First-principles data

α-cristobalite SiO2(101) surface with 4.9 single silanol groups per nm², band of the Sn-O stretch of OH bonded to Hf and Sn (one mode per cell) at the reacting site after the step Sn-O-H* + HfCl4 → Sn-O-HfCl3* + HCl (earlier: SnCl4 binds at O-H and loses Cl as HCl, then H2O replaces the grafted group's Cl with OH, releasing HCl (three times)), slab model with a cell area of 1.6 nm²; r2SCAN+rVV10 (remark: the product may have lower forms; less sure, as it couples to atoms that were held); share of the named motion in the band: 34 %